Computed values

tetragonal Cs₂HfCl₅I in I4mm, no. 107 / DFT (PBEsol) (remark: doubtful) / mean electron mass: 1.65 electron masses
CoPt₅, (110) film, ~8 Å thick ({100} of the parent cubic lattice), outermost Co replaced by Fe / HSE06 hybrid DFT (remark: doubtful) / work function: 5.33 eV
rhombohedral ordered InP₀.₅As₀.₅ in R3, no. 146, Sb_As defect (site 1 of 2), site fraction 1/8 / HSE06 hybrid DFT / theoretical gap between filled and empty levels: 0.089 eV
WVS4 in P-6m2, Ta substituting for V, 1 in 4 / rev-vdW-DF2 / lattice constant a: 3.187 Å / lattice constant c: 12.15 Å / mean distance from the doped site to its 6 nearest neighbours: 2.431 Å / change in volume per atom: 1.838 %
VCrMnSi in F-43m / OFR2 (remark: doubtful) / net moment: 0.50 μB per atom
monoclinic MnPt₆Ni₅(001) surface in P2/m, no. 10, thickness t = 12.9 Å / HISS (remark: doubtful: the cells may be in different spin or electronic states, so their differences needn't come from the stated change) / work function: 4.82 eV
orthorhombic AlSn₄(001) surface in Ccce, no. 68, thickness t = 6.6 Å / DFT (PBEsol) / surface energy: 0.56 J/m²
monoclinic Ti₂Sn₃SSe₉ in Cm, no. 8, sheet, 1-layer-thick film / DFT-LDA (remark: doubtful: it includes the strain energy of another functional's geometry) / energy of formation: -0.53 eV per atom
rhombohedral ordered Ca₂NCl₀.₅I₀.₅(11-20) surface in R-3m, no. 166, thickness t = 9.2 Å / DFT (PBEsol) / electron affinity: 2.08 eV
orthorhombic SrO₂(010) surface in Immm, no. 71, thickness t = 10.9 Å / PBEsol+D3(BJ) / ionization potential: 3.64 eV
Ba5SrS4O2 in C2/m / SevenNet-0 (machine-learned potential) / bulk modulus: 49 GPa
orthorhombic Ti₂ZnAl₃(100) surface in Cmmm, no. 65, thickness t = 7.7 Å / HSE12s / density of states within about 0.2 eV of the Fermi level: 0.370 states/eV per atom
tetragonal In₂AlAsSb₂(100) surface in I-4m2, no. 119, thickness t = 4.4 Å / HSE06 hybrid DFT / theoretical band gap: 1.56 eV
Rb2RhCo2S4 in Fmmm, Pd substituting for Co, 1 in 8 / HSE03 / theoretical widest gap near the Fermi level: 1.233 eV / theoretical gap between filled and empty levels: 1.233 eV / net spin moment of the cell: 11 μB / largest spin moment on one atom: 1.276 μB
Y6CSe3S2 in C2/m / SCAN+rVV10 / theoretical band gap: 0.00 eV
trigonal BaIrGaO₆(11-20) surface in P312, no. 149, thickness t = 5.2 Å / DFT (PBEsol) / surface energy: 0.55 J/m²
monoclinic NbCr₂Se₆ in C2/m, no. 12, sheet, 2 monolayers / vdW-DF2 / work function: 5.75 eV
SrIrPdGa2 in P4/nmm, (100) surface, 6.5 Å film / PET-OMat-S (machine-learned potential) / surface energy: 0.88 J/m²
Sr2Ag2ZrS5 in C2/m / r2SCAN meta-GGA / hole mass (harmonic mean over directions): 0.554 m_e
monoclinic ordered Cd₀.₂₅Zn₀.₇₅S₀.₇₅Se₀.₂₅(010) surface in Cm, no. 8, thickness t = 5.9 Å / N12-SX / theoretical band gap: 3.47 eV
trigonal Al₃BN₂P₂ in P3m1, no. 156, neutral V_P defect (3-fold site), 32-atom supercell / r2SCAN meta-GGA / density of states within about 0.4 eV of the Fermi level: 0.105 states/eV per atom
orthorhombic CrAl₂ in Cmcm, no. 63, Sn_Al defect (next to 8 Al and 6 Cr), site fraction 1/32 / r2SCAN meta-GGA / density of states within about 0.4 eV of the Fermi level: 0.336 states/eV per atom / spin polarisation near the Fermi level: -2.25 % / net spin moment of the cell: 0.402 μB / largest spin moment on one atom: 2.417 μB
hexagonal WC, Lu_W defect, site fraction 1/18 / r2SCAN meta-GGA / lattice constant a: 2.932 Å / lattice constant c: 2.844 Å / mean distance from the doped site to its 6 nearest neighbours: 2.313 Å / change in volume per atom: 1.642 %
tetragonal CaCo₄In₆(001) surface in I-42m, no. 121, thickness t = 14.3 Å / HISS / net moment: 0.66 μB per atom
trigonal RhNiP in P31m, no. 157, S_P defect (3-fold site), site fraction 1/9 / r2SCAN meta-GGA / density of states within about 0.4 eV of the Fermi level: 0.395 states/eV per atom
tetragonal ordered Ba₀.₅Sr₀.₅GaAl in P4mm, no. 99, Li_Ga defect (site 1 of 2), site fraction 1/8 / HSE06 hybrid DFT / density of states within about 0.4 eV of the Fermi level: 0.329 states/eV per atom
monoclinic Ni₆In₂SnSb in P2, no. 3, Pb_In defect (site 2 of 2), site fraction 1/6 / HSE06 hybrid DFT / density of states within about 0.4 eV of the Fermi level: 0.380 states/eV per atom
Cu₂MoSe₄, vanadium at the Mo position in a sheet, site fraction 1/4 / DFT (PBEsol) (remark: doubtful) / net spin moment of the cell: 0.497 μB / largest spin moment on one atom: 0.032 μB
tetragonal Ba₃NiO₅ in I4/mcm, no. 140, F_O defect (next to 6 Ba), site fraction 1/20 / r2SCAN+rVV10 (remark: doubtful: it includes the strain energy of another functional's geometry) / substitution energy: -3.66 eV
trigonal Ga₄Al₂NP₅ in P3m1, no. 156, neutral Gaᵢ defect, 36-atom supercell / DFT (PBEsol) (remark: doubtful: a reported test of magnetic order or of stability may not show what is said of it) / largest shift of a host atom: 1.639 Å
tetragonal LaGa₆Al in P4/mmm, no. 123 / SOGGA / density of states within about 0.4 eV of the Fermi level: 0.352 states/eV per atom
monoclinic Mg₃Pb₅S₇Se in Cm, no. 8, Te_S defect (site 7 of 7), site fraction 1/21 / HSE03 / theoretical widest gap near the Fermi level: 0.275 eV / theoretical gap between filled and empty levels: 0.275 eV